Computed values

## monoclinic ordered MgSb1.5As0.5 in C2
DFT-PBEsol results
remark: doubtful
static dielectric constant: 23.0

## tetragonal Al1 Mn1 Os1 in P4/nmm, -1% axial strain in the [100] direction
MS2 results
calculated band gap: 0.00 eV

## trigonal Al6 As5 Sb1 in P3m1, (0001) biaxial strain, ε = +3%
DFT (r2SCAN) results
lowest optical phonon at the zone centre (negative if imaginary): 44.13 cm⁻¹
mean lattice thermal conductivity at 300 K: 39.41 W/(m K)
lattice thermal conductivity across the c axis at 300 K: 47.88 W/(m K)
mean lattice thermal conductivity at 300 K with a single isotope of each element: 39.77 W/(m K)

## CuAlSn2O6 in R3
BEEF-vdW results
remark: doubtful: the average over energy may be far from the value at the Fermi level itself, and can even change the other way
density of states within about 0.2 eV of the Fermi level: 0.765 states/eV per atom

## monoclinic ordered Mg0.25Zn0.25Cd0.5Te in Pm
WC results
mean electron effective mass: 0.09 m_e

## monoclinic Hf1 S6 Zr2 in C2/m
MS2 results
remark: doubtful: it includes the strain energy of another functional's geometry
formation energy: -1.70 eV/atom

## tetragonal beryllium telluride (BeTe) in P4_2/mnm, -2% axial strain in the [110] direction
AM05 results
mean electronic relative permittivity: 7.067
long-wavelength refractive index (mean over directions): 2.658
experimental value: unstrained BeTe (F-43m): refractive index 2.65 (at 589 nm); unstrained BeTe (zinc blende, F-43m): electronic permittivity 7 (298 K, infrared reflection)

## tetragonal Sn1 Sr4 Te5 in I4/mmm, +0.75% axial strain in the [001] direction
DFT (r2SCAN) results
lattice constant a: 4.693 Å
lattice constant c: 33.57 Å
density: 4.973 g/cm³
mean distance to the nearest neighbour: 3.306 Å
shortest distance from Sn to its first shell of neighbours: 3.282 Å
longest distance from Sn to its first shell of neighbours: 3.319 Å

## orthorhombic Mg1 Mn2 O3 in Immm, fixed MgCu2O3 cell
DFT-PBEsol results
net magnetic moment: 1.52 μB/atom

## hexagonal Ge1 Hf2 N1 in P6_3/mmc, under biaxial strain of +2.4% in the (0001) plane, other dimensions fixed
SevenNet-l3i5 (machine-learned potential) results
energy relative to the unstrained cell: 19.92 meV/atom
mean in-plane stress, positive in tension: 8.331 GPa

## NiAs-type IrSb
DFT (r2SCAN) results
remark: without LO-TO splitting
highest zone-center phonon frequency: 181 cm-1

## gamma′-TiCo3
hybrid DFT (HSE06) results
remark: doubtful
density of states within about 0.2 eV of the Fermi level: 0.224 states/eV per atom
spin polarisation near the Fermi level: -84.26 %
largest spin moment on one atom: 1.433 μB

## triclinic ordered Hf0.5Zr0.25Ti0.25SSe in P1
HSE06+D3(BJ) results
remark: doubtful
mean electron effective mass: 0.50 m_e

## cubic lutetium dihydride
hybrid DFT (HSE06) results
lowest optical phonon at the zone centre (negative if imaginary): 977.3 cm⁻¹

## trigonal Al1 Ga4 In1 P6 in P3m1
DFT-PBEsol results
formation energy: -0.39 eV/atom

## monoclinic Cs1 Pb2 Rb1 S1 Te2 in Cm
MACE-MPA-0 (machine-learned potential) results
remark: doubtful: it relaxed to a cell whose proportions differ from the given one's by over 8%
transverse speed of sound in a polycrystal: 0.945 km/s
elastic Debye temperature: 88.78 K